Calculated properties

Hf₂GeSiO₈ (space group I4̄m2, #119), under +1.5% shear between [110] and [001] by PET-OMAD-S (machine-learned potential) => energy relative to the unstrained cell 0.750 meV/atom, shear stress 1.435 GPa